compound & case & theory & remark & impurity-induced excess boundary resistance (resistance × area) [fΩ m²] & specific resistance [fΩ m²] & mean electron reflectance [%] & ballistic Landauer conductance per unit area [×10¹⁵ S/m²] \\
\hline
substitutional Co on Si sites at the (101) twin boundary in C54 TiSi2 & solute density 2.49 per nm², axis labels chosen so that a < b < c & PBEsol + Landauer transport & the same calculation in r2SCAN missed its lab check on pure metals' clean boundaries; the functionals differ widely on the added resistance; what a magnetic solute adds depends strongly on the functional; the functionals differ on the solute's moment; may not be converged & 0.121 & 1.09 & 41.2 & 0.3776 \\
O solute at the fcc Ir Σ3 (112)[1-10] STGB & interstitial solute, N/A = 1.38 nm⁻² & PBEsol + Landauer transport & the same calculation in r2SCAN missed its lab check on pure metals' clean boundaries; may not be converged & -0.018 & 0.545 & 52.3 & 0.9598 \\
C at the Σ3 (111)[1-10] symmetric tilt grain boundary (coherent twin) in fcc Rh & interstitial, 5.33 solute atoms per nm² & LAK + Landauer transport & the same calculation in r2SCAN missed its lab check on pure metals' clean boundaries; the solute hardly binds there; the solute's site lies off the boundary plane; may not be converged & 0.172 & 0.240 & 34.9 & 1.454 \\
Cl at the Σ3 (112)[1-10] coherent twin boundary in bcc W & substituted for W, areal solute concentration 1.36 atoms/nm² & LAK + Landauer transport & the same calculation in r2SCAN missed its lab check on pure metals' clean boundaries; may not be converged & 0.38 & 1.48 & 52.0 & 0.3511 \\